{"formula": "monoclinic ZrO2", "sg": "P21/c", "case": "S on O's site, charge +3, spin 1/2, on the O site with 3 Zr at a mean 2.09 Å, about C1 symmetry", "xc": "HSE06", "remark": "this charge is never the stable one", "integrated spin density summed over all O sites [electrons]": 0.43, "integrated spin density summed over all S sites [electrons]": 0.54, "integrated spin density summed over all Zr sites [electrons]": 0.03}